compound; symmetry; system; lab value; functional; remark; result
molybdenum(III) oxide; R-3c, No. 167; -; -; r2SCANh; -; net spin moment 0.0 μB per atom
GaAlN2; P3m1; (10-10) surface; -; r2SCAN+rVV10; -; "semilocal EA 2.69 eV; IE (semilocal DFT) 6.08 eV"
Ba5GeTa36O96; C2; -; -; HSE06; -; calculated band gap in the presence of spin-orbit coupling 3.25 eV
Sc5In2O2; Imma; -; -; r2SCAN; the magnetic order is undecided; "maximum atomic magnetic moment μ_max 0.08 μB; saturation magnetization 0.04 T; modulus of the electron spin polarization P(EF) 31 %; energy of the lowest non-ferromagnetic order relative to the ferromagnetic state 1 meV per magnetic atom"
indium germanate; Fd-3m, No. 227; -; In2Ge2O7 (C2/m): band gap 4.43 eV; HSE06; -; calculated band gap Eg 3.1 eV
CuHgInTe3; Cm; Sb on Te's site; -; a hydrogen-like model (on r2SCAN+rVV10's band mass); a hydrogen-like estimate; "deepest defect level measured from the nearest band edge 0.02 eV; dopant acceptor ionisation energy from the valence-band edge 0.02 eV"
Sr2MoO5; P1, No. 1; -; -; HSE06; -; "calculated Eg^dir 3.62 eV; calculated band gap in the presence of spin-orbit coupling 3.49 eV; crystallographic density Dx 4.39 g/cc; energy relative to the most stable decomposition products 45 meV atom⁻¹"
ThNb2O7; C2/m; -; -; r2SCAN, harmonic; -; "r2SCAN wavenumber of the lowest Γ-point optical phonon (negative when imaginary) -2 cm⁻¹; highest Γ-point phonon frequency without LO-TO splitting (r2SCAN) 808 cm⁻¹; softest cell-doubling zone-boundary phonon in r2SCAN (imaginary frequencies given as negative) -27 cm⁻¹; r²SCAN minimum phonon frequency (negative if imaginary, otherwise set to 0) -27 cm⁻¹; r²SCAN maximum phonon frequency ω_max 858 cm⁻¹"
CoPd15Se32; P-1; -; -; r2SCAN; -; "crystallographic density Dx 6.94 g/cc; energy relative to the most stable decomposition products 17 meV atom⁻¹; cohesive energy 3.37 eV per atom"
FeTi16Sn3O40; P1; -; -; r2SCAN; -; net spin moment 0.0 μB per atom
AgAuO2; P21/c, No. 14; -; -; HSE06; -; calculated Eg^dir 2.10 eV
dihafnium nitride; P42/mnm, No. 136; -; -; PBEsol; -; net spin moment 0.0 μB per atom